r²SCAN+rVV10 gives initially clean In<sub>0.5</sub>Ga<sub>0.5</sub>As(110) after adsorption of 11.0 Cl atoms per nm² (A = 1.46 nm² per surface cell) (remark: a rebuilt layer, which a real surface needn't reach; from a provisional projection; the alloy is an ordered stand-in) a ⟨ICOHP⟩ of intact In–As back bonds, before modification, surface In sites taking up 1 added Cl of -4.23 eV and a bond-averaged ICOHP for intact back bonds from surface In with 1 added Cl to neighboring As, after modification of -4.31 eV.